DFT results

Task: estimate the PBEsol+DMFT result for SrLaRh2N2 (space group P-4m2).
Answer: largest lasting moment of a d shell in the paramagnet 0.068 μB, largest instantaneous moment of a d shell 1.237 μB and mass enhancement of the quasiparticles 1.102

Task: estimate the PBEsol+DMFT result for Rh2MnAl (space group P4/mmm).
Answer: largest lasting moment of a d shell in the paramagnet 3.836 μB and largest instantaneous moment of a d shell 3.961 μB

Q: What does PBEsol+DMFT give for molybdenum indium gallium oxide (Mo₂InGaO₈) (space group #44)?
A: The largest lasting moment of a d shell in the paramagnet is 1.381 μB and the largest instantaneous moment of a d shell is 1.966 μB.

Q: What does PBEsol+DMFT give for the Hf-Pd compound Hf₂Pd (space group #139)?
A: The largest lasting moment of a d shell in the paramagnet is 0.028 μB, the largest instantaneous moment of a d shell is 0.806 μB and the mass enhancement of the quasiparticles is 1.007.

Task: estimate the PBEsol+DMFT result for HgMn₃STe₃ (space group #38) (same cell size and shape as HgZn₃STe₃).
Answer: largest lasting moment of a d shell in the paramagnet 4.264 μB and largest instantaneous moment of a d shell 4.324 μB

Task: estimate the PBEsol+DMFT result for iron aluminum fluoride (FeAlF₅) (space group #71).
Answer: largest lasting moment of a d shell in the paramagnet 3.927 μB and largest instantaneous moment of a d shell 3.937 μB

Q: What does PBEsol+DMFT give for the Ta-Rh compound Ta₅Rh (space group #12)?
A: The largest lasting moment of a d shell in the paramagnet is 0.000 μB, the largest instantaneous moment of a d shell is 1.272 μB and the mass enhancement of the quasiparticles is 1.012.

Task: estimate the PBEsol+DMFT result for BeMn2O3 (space group Imm2) (on the lattice of BeZn2O3).
Answer: largest lasting moment of a d shell in the paramagnet 4.760 μB and largest instantaneous moment of a d shell 4.785 μB

Task: estimate the PBEsol+DMFT result for cadmium vanadium telluride (CdV₂Te₄) (space group #12).
Answer: largest lasting moment of a d shell in the paramagnet 2.321 μB and largest instantaneous moment of a d shell 2.739 μB

Task: estimate the PBEsol+DMFT result for V3Mo (space group Fm-3m).
Answer: largest lasting moment of a d shell in the paramagnet 0.395 μB, largest instantaneous moment of a d shell 1.941 μB and mass enhancement of the quasiparticles 1.302

Q: What does PBEsol+DMFT give for the Sr-Ca-Rh-Sn compound SrCaRh₄Sn₄ (space group #65)?
A: The largest lasting moment of a d shell in the paramagnet is 0.036 μB, the largest instantaneous moment of a d shell is 1.137 μB and the mass enhancement of the quasiparticles is 1.067.

Task: estimate the PBEsol+DMFT result for L12 Ni₃Pd.
Answer: largest lasting moment of a d shell in the paramagnet 0.461 μB, largest instantaneous moment of a d shell 1.046 μB and mass enhancement of the quasiparticles 2.764

Task: estimate the PBEsol+DMFT result for RhPtAl2 (space group Pmmm).
Answer: largest lasting moment of a d shell in the paramagnet 0.036 μB, largest instantaneous moment of a d shell 1.109 μB and mass enhancement of the quasiparticles 1.028

Q: What does PBEsol+DMFT give for the Ti-Ir-Co-Al compound TiIrCoAl (space group #216)?
A: The largest lasting moment of a d shell in the paramagnet is 0.695 μB, the largest instantaneous moment of a d shell is 1.544 μB and the mass enhancement of the quasiparticles is 2.173.

Q: What does PBEsol+DMFT give for the Mn-Fe compound MnFe (space group #65)?
A: The largest lasting moment of a d shell in the paramagnet is 0.763 μB, the largest instantaneous moment of a d shell is 2.194 μB and the mass enhancement of the quasiparticles is 1.938.

Q: What does PBEsol+DMFT give for the Sc-Rh-Zn compound Sc₃RhZn₂ (space group #123)?
A: The largest lasting moment of a d shell in the paramagnet is 0.054 μB, the largest instantaneous moment of a d shell is 1.186 μB and the mass enhancement of the quasiparticles is 1.017.

Q: What does PBEsol+DMFT give for titanium rhodium arsenide (TiRhAs) (space group #216)?
A: The largest lasting moment of a d shell in the paramagnet is 0.000 μB and the largest instantaneous moment of a d shell is 1.555 μB.

Q: What does PBEsol+DMFT give for vanadium tetraphosphide (VP₄) (space group #15)?
A: The largest lasting moment of a d shell in the paramagnet is 0.615 μB, the largest instantaneous moment of a d shell is 1.966 μB and the mass enhancement of the quasiparticles is 1.622.

Task: estimate the PBEsol+DMFT result for cobalt(II) telluride (CoTe) (space group #194) (same cell size and shape as CrTe).
Answer: largest lasting moment of a d shell in the paramagnet 1.218 μB, largest instantaneous moment of a d shell 1.722 μB and mass enhancement of the quasiparticles 4.860

Task: estimate the PBEsol+DMFT result for TiAu5 (space group Cmmm) (at 20 GPa).
Answer: largest lasting moment of a d shell in the paramagnet 0.596 μB, largest instantaneous moment of a d shell 1.713 μB and mass enhancement of the quasiparticles 1.430

Task: estimate the PBEsol+DMFT result for potassium chromite (KCrO₂) (space group #63).
Answer: largest lasting moment of a d shell in the paramagnet 2.936 μB and largest instantaneous moment of a d shell 3.072 μB

Q: What does PBEsol+DMFT give for yttrium iron silicide (YFeSi) (space group #129)?
A: The largest lasting moment of a d shell in the paramagnet is 0.249 μB, the largest instantaneous moment of a d shell is 1.693 μB and the mass enhancement of the quasiparticles is 1.250.

Task: estimate the PBEsol+DMFT result for TiWS₂Te₂ (space group #187).
Answer: largest lasting moment of a d shell in the paramagnet 0.161 μB, largest instantaneous moment of a d shell 1.451 μB and mass enhancement of the quasiparticles 1.103

Q: What does PBEsol+DMFT give for NiSbO₂ (space group #20) (+1% uniaxial deformation along [100])?
A: The largest lasting moment of a d shell in the paramagnet is 0.920 μB and the largest instantaneous moment of a d shell is 1.047 μB.

Task: estimate the PBEsol+DMFT result for the Hf-Rh-Au compound Hf₄RhAu (space group #123).
Answer: largest lasting moment of a d shell in the paramagnet 0.073 μB, largest instantaneous moment of a d shell 1.221 μB and mass enhancement of the quasiparticles 1.034

Task: estimate the PBEsol+DMFT result for PtPd2Cd (space group P4/mmm).
Answer: largest lasting moment of a d shell in the paramagnet 0.042 μB, largest instantaneous moment of a d shell 0.629 μB and mass enhancement of the quasiparticles 1.036

Q: What does PBEsol+DMFT give for the Zr-Rh-Pd-Al compound Zr₃Rh₂PdAl₃ (space group #189)?
A: The largest lasting moment of a d shell in the paramagnet is 0.023 μB, the largest instantaneous moment of a d shell is 1.224 μB and the mass enhancement of the quasiparticles is 1.020.

Task: estimate the PBEsol+DMFT result for the Zr-Ti-Cu-In compound Zr₂TiCu₂In₃ (space group #38).
Answer: largest lasting moment of a d shell in the paramagnet 0.445 μB, largest instantaneous moment of a d shell 1.704 μB and mass enhancement of the quasiparticles 1.227

Q: What does PBEsol+DMFT give for FeSb2 (space group I4/mcm) (on the lattice of FeBi2)?
A: The largest lasting moment of a d shell in the paramagnet is 2.217 μB and the largest instantaneous moment of a d shell is 2.539 μB.

Q: What does PBEsol+DMFT give for K2NiF4-type Sr₂VO₄ (ε_biax = +2% in the (001) plane)?
A: The largest lasting moment of a d shell in the paramagnet is 0.738 μB, the largest instantaneous moment of a d shell is 1.574 μB and the mass enhancement of the quasiparticles is 2.192.

Task: estimate the PBEsol+DMFT result for the V-Au compound VAu (space group #129) (pressure: 16 GPa).
Answer: largest lasting moment of a d shell in the paramagnet 0.589 μB, largest instantaneous moment of a d shell 1.982 μB and mass enhancement of the quasiparticles 1.571

Task: estimate the PBEsol+DMFT result for zirconium titanium niobium nitride (Zr₂TiNbN₄) (space group #156).
Answer: largest lasting moment of a d shell in the paramagnet 0.138 μB, largest instantaneous moment of a d shell 1.578 μB and mass enhancement of the quasiparticles 1.093